First-principles data

DFT-r2SCAN run on TiNi₄Pt₇ (space group #2) finished: Fermi-level DOS projected onto Ti 3d orbitals (per eV per Ti atom) = 0.54, Fermi-level DOS projected onto Ni 3d orbitals (per eV per Ni atom) = 1.22, Fermi-level DOS projected onto Pt 5d orbitals (per eV per Pt atom) = 0.58
DFT-r2SCAN run on SrMgSn (space group #129) finished: Fermi-level DOS projected onto Sr 4d orbitals (per eV per Sr atom) = 0.025, Fermi-level DOS projected onto Sn 5s orbitals (per eV per Sn atom) = 0.00, Fermi-level DOS projected onto Sn 5p orbitals (per eV per Sn atom) = 0.086